r2SCAN run on GaRh3Y4 (Pmm2, No. 25) finished: number of electrons in occupied 4p states per Ga atom = 2.3, gallium 4p band centre (filled states only, Fermi level at zero) = -2.13 eV
r2SCAN run on BaF12Nb2 (P1, No. 1) finished: number of electrons in occupied 5p states per Ba atom = 6.0, occupied Ba 5p band center relative to the valence band maximum = -8.32 eV, number of electrons in occupied 4d states per Nb atom = 2.1, occupied Nb 4d band center relative to the valence band maximum = -3.24 eV, number of electrons in occupied 2p states per F atom = 5.5, occupied F 2p band center relative to the valence band maximum = -1.63 eV
r2SCAN run on BaNd2O5Pd (P4/mbm, No. 127) finished: number of electrons in occupied 2p states per O atom = 5.0, occupied O 2p band center relative to the valence band maximum = -2.37 eV
r2SCAN run on GaInLaSn (Pmmm, No. 47) finished: number of electrons in occupied 5d states per La atom = 2.5, lanthanum 5d band centre (filled states only, Fermi level at zero) = -2.42 eV, number of electrons in occupied 4f states per La atom = 0.2, lanthanum 4f band centre (filled states only, Fermi level at zero) = -1.25 eV, number of electrons in occupied 5s states per In atom = 1.2, indium 5s band centre (filled states only, Fermi level at zero) = -5.14 eV
r2SCAN run on As2Ni3Se2 (C2/m, No. 12) finished: number of electrons in occupied 4p states per Se atom = 4.4, selenium 4p band centre (filled states only, Fermi level at zero) = -4.30 eV
r2SCAN+rVV10 run on BiGaSr2Te5 (Cmc21, No. 36) finished: number of electrons in occupied 6s states per Bi atom = 2.0, occupied Bi 6s band center relative to the valence band maximum = -10.46 eV, number of electrons in occupied 6p states per Bi atom = 2.5, number of electrons in occupied 4s states per Ga atom = 1.2, occupied Ga 4s band center relative to the valence band maximum = -6.69 eV, number of electrons in occupied 4p states per Ga atom = 1.9
r2SCAN run on Ag3BeF5 (I4/mcm, No. 140) finished: number of electrons in occupied 4d states per Ag atom = 9.9, occupied Ag 4d band center relative to the valence band maximum = -1.04 eV, number of electrons in occupied 2p states per F atom = 5.7, occupied F 2p band center relative to the valence band maximum = -4.19 eV
r2SCAN+rVV10 run on C22H36CuN6O12 (P-1, No. 2) finished: number of electrons in occupied 2p states per N atom = 3.4, occupied N 2p band center relative to the valence band maximum = -5.19 eV, number of electrons in occupied 1s states per H atom = 0.6, occupied H 1s band center relative to the valence band maximum = -5.37 eV, number of electrons in occupied 3d states per Cu atom = 9.2, occupied Cu 3d band center relative to the valence band maximum = -1.94 eV
r2SCAN+rVV10 run on Ba5Ge2Te2 (Cmce, No. 64) finished: number of electrons in occupied 5p states per Ba atom = 6.0, occupied Ba 5p band center relative to the valence band maximum = -14.23 eV, number of electrons in occupied 4s states per Ge atom = 1.7, occupied Ge 4s band center relative to the valence band maximum = -7.42 eV, number of electrons in occupied 4p states per Ge atom = 4.0, occupied Ge 4p band center relative to the valence band maximum = -1.21 eV
r2SCAN run on Ca2Ag2Au3 (C2/m) finished: number of electrons in occupied 4d states per Ag atom = 9.9, silver 4d band centre (filled states only, Fermi level at zero) = -4.75 eV, number of electrons in occupied 5d states per Au atom = 9.8, gold 5d band centre (filled states only, Fermi level at zero) = -4.58 eV
r2SCAN run on Fe2In3Y12 (I4/mmm, No. 139) finished: number of electrons in occupied 4d states per Y atom = 2.0, yttrium 4d band centre (filled states only, Fermi level at zero) = -1.38 eV, number of electrons in occupied 3d states per Fe atom = 6.8, iron 3d band centre (filled states only, Fermi level at zero) = -2.35 eV, number of electrons in occupied 5s states per In atom = 1.2, indium 5s band centre (filled states only, Fermi level at zero) = -5.73 eV
r2SCAN+U run on NaMnFe2(PO4)3 (C2/c) finished: number of electrons in occupied 2p states per O atom = 5.1, occupied O 2p band center relative to the valence band maximum = -3.83 eV
r2SCAN+rVV10 run on BCs3P2 (C2/c, No. 15) finished: number of electrons in occupied 5p states per Cs atom = 5.9, occupied Cs 5p band center relative to the valence band maximum = -9.03 eV, number of electrons in occupied 2p states per B atom = 2.6, number of electrons in occupied 3p states per P atom = 4.2, occupied P 3p band center relative to the valence band maximum = -1.35 eV
r2SCAN+U run on F6Mn2V (P42/mnm, No. 136) finished: number of electrons in occupied 3d states per Mn atom = 5.1, occupied Mn 3d band center relative to the valence band maximum = -3.72 eV, number of electrons in occupied 3d states per V atom = 3.4, occupied V 3d band center relative to the valence band maximum = -0.68 eV, number of electrons in occupied 2p states per F atom = 5.7, occupied F 2p band center relative to the valence band maximum = -6.50 eV
r2SCAN+U run on CaF8LiW (I-4, No. 82) finished: number of electrons in occupied 5d states per W atom = 2.9, occupied W 5d band center relative to the valence band maximum = -5.19 eV, number of electrons in occupied 2p states per F atom = 5.6, occupied F 2p band center relative to the valence band maximum = -4.17 eV
r2SCAN run on Ge4Ni2Y3 (C2/m, No. 12) finished: number of electrons in occupied 4d states per Y atom = 2.0, yttrium 4d band centre (filled states only, Fermi level at zero) = -2.44 eV, number of electrons in occupied 3d states per Ni atom = 8.9, nickel 3d band centre (filled states only, Fermi level at zero) = -1.84 eV, number of electrons in occupied 4s states per Ge atom = 1.3, germanium 4s band centre (filled states only, Fermi level at zero) = -8.95 eV
r2SCAN run on CeCs3F9K2 (P-3m1, No. 164) finished: number of electrons in occupied 5p states per Cs atom = 5.9, occupied Cs 5p band center relative to the valence band maximum = -5.65 eV, number of electrons in occupied 3p states per K atom = 6.0, occupied K 3p band center relative to the valence band maximum = -9.80 eV, number of electrons in occupied 5d states per Ce atom = 1.2, occupied Ce 5d band center relative to the valence band maximum = -3.51 eV
r2SCAN run on Ga3Y2Zn5 (Ibam, No. 72) finished: number of electrons in occupied 4d states per Y atom = 2.4, yttrium 4d band centre (filled states only, Fermi level at zero) = -2.23 eV, number of electrons in occupied 3d states per Zn atom = 9.9, zinc 3d band centre (filled states only, Fermi level at zero) = -7.64 eV, number of electrons in occupied 4s states per Ga atom = 1.4, gallium 4s band centre (filled states only, Fermi level at zero) = -6.87 eV
r2SCAN+U run on nickel(II) sulfate (Cmcm, No. 63) finished: number of electrons in occupied 3d states per Ni atom = 8.2, occupied Ni 3d band center relative to the valence band maximum = -2.74 eV, number of electrons in occupied 3p states per S atom = 1.2, occupied S 3p band center relative to the valence band maximum = -6.79 eV, number of electrons in occupied 2p states per O atom = 4.9, occupied O 2p band center relative to the valence band maximum = -3.59 eV
r2SCAN+U run on CK2O7PV (P21/m, No. 11) finished: number of electrons in occupied 3p states per P atom = 1.1, occupied P 3p band center relative to the valence band maximum = -6.46 eV, number of electrons in occupied 2p states per O atom = 4.9, occupied O 2p band center relative to the valence band maximum = -4.20 eV
r2SCAN+rVV10 run on Br6Rb2RhTl (Fm-3m, No. 225) finished: number of electrons in occupied 4p states per Rb atom = 6.0, occupied Rb 4p band center relative to the valence band maximum = -10.13 eV, number of electrons in occupied 6s states per Tl atom = 1.8, occupied Tl 6s band center relative to the valence band maximum = -3.88 eV, number of electrons in occupied 6p states per Tl atom = 1.0, number of electrons in occupied 4d states per Rh atom = 7.8
r2SCAN+rVV10 run on C15H13Cl3N4O3S (P-1, No. 2) finished: number of electrons in occupied 2p states per N atom = 3.5, occupied N 2p band center relative to the valence band maximum = -5.14 eV, number of electrons in occupied 3p states per S atom = 4.3, occupied S 3p band center relative to the valence band maximum = -1.40 eV, number of electrons in occupied 3p states per Cl atom = 5.1, occupied Cl 3p band center relative to the valence band maximum = -3.54 eV
r2SCAN run on LaTa3O9 (C2/m) finished: number of electrons in occupied 5d states per La atom = 1.0, occupied La 5d band center relative to the valence band maximum = -2.86 eV, number of electrons in occupied 4f states per La atom = 0.2, occupied La 4f band center relative to the valence band maximum = -1.70 eV, number of electrons in occupied 5d states per Ta atom = 2.3, occupied Ta 5d band center relative to the valence band maximum = -3.92 eV
r2SCAN run on Al3RuSc12 (P4/mmm, No. 123) finished: number of electrons in occupied 3d states per Sc atom = 1.9, scandium 3d band centre (filled states only, Fermi level at zero) = -1.22 eV, number of electrons in occupied 4d states per Ru atom = 7.5, ruthenium 4d band centre (filled states only, Fermi level at zero) = -1.95 eV, number of electrons in occupied 3p states per Al atom = 2.8, aluminum 3p band centre (filled states only, Fermi level at zero) = -1.86 eV
r2SCAN run on chrome carbide (Cmcm, No. 63) finished: number of electrons in occupied 3d states per Cr atom = 5.0, chromium 3d band centre (filled states only, Fermi level at zero) = -2.94 eV, number of electrons in occupied 2p states per C atom = 3.3, carbon 2p band centre (filled states only, Fermi level at zero) = -5.03 eV
r2SCAN run on Ni3GeP (Cm) finished: number of electrons in occupied 3p states per P atom = 3.7, phosphorus 3p band centre (filled states only, Fermi level at zero) = -5.40 eV
r2SCAN run on AlMgSc2 (Fm-3m, No. 225) finished: number of electrons in occupied 3d states per Sc atom = 2.0, scandium 3d band centre (filled states only, Fermi level at zero) = -1.31 eV, number of electrons in occupied 3p states per Al atom = 3.0, aluminum 3p band centre (filled states only, Fermi level at zero) = -2.09 eV
r2SCAN+rVV10 run on K2Cd2PuTe4 (C2/m) finished: number of electrons in occupied 3p states per K atom = 6.0, potassium 3p band centre (filled states only, Fermi level at zero) = -15.91 eV, number of electrons in occupied 4d states per Cd atom = 10, cadmium 4d band centre (filled states only, Fermi level at zero) = -10.32 eV, number of electrons in occupied 6d states per Pu atom = 1.9, number of electrons in occupied 5f states per Pu atom = 5.8
r2SCAN run on PZT 40/60 (Pmm2, No. 25) finished: number of electrons in occupied 3d states per Ti atom = 2.0, occupied Ti 3d band center relative to the valence band maximum = -3.46 eV, number of electrons in occupied 2p states per O atom = 4.9, occupied O 2p band center relative to the valence band maximum = -2.64 eV
r2SCAN run on Ti6Ge5 (Ibam) finished: number of electrons in occupied 3d states per Ti atom = 3.0, titanium 3d band centre (filled states only, Fermi level at zero) = -1.78 eV, number of electrons in occupied 4s states per Ge atom = 1.4, germanium 4s band centre (filled states only, Fermi level at zero) = -9.06 eV, number of electrons in occupied 4p states per Ge atom = 3.1, germanium 4p band centre (filled states only, Fermi level at zero) = -3.19 eV
r2SCAN+rVV10 run on CsCuO2Rb2 (I4/mmm, No. 139) finished: number of electrons in occupied 5p states per Cs atom = 5.9, occupied Cs 5p band center relative to the valence band maximum = -10.27 eV, number of electrons in occupied 4p states per Rb atom = 5.9, occupied Rb 4p band center relative to the valence band maximum = -11.41 eV, number of electrons in occupied 3d states per Cu atom = 9.5, occupied Cu 3d band center relative to the valence band maximum = -1.87 eV
r2SCAN run on Cu2O4Sb2Se2Zr (I4/mmm, No. 139) finished: number of electrons in occupied 3d states per Cu atom = 9.8, copper 3d band centre (filled states only, Fermi level at zero) = -2.57 eV, number of electrons in occupied 4d states per Zr atom = 1.7, zirconium 4d band centre (filled states only, Fermi level at zero) = -6.38 eV, number of electrons in occupied 5s states per Sb atom = 1.8, antimony 5s band centre (filled states only, Fermi level at zero) = -8.54 eV